Task: estimate the hybrid DFT (HSE06) result for tetragonal CuAgIn2S4 [I-4] (remark: doubtful: it includes the strain energy of another functional's geometry).
Answer: enthalpy of mixing ΔH_mix from the I-42d end members CuInS2 and AgInS2 6.749 meV atom⁻¹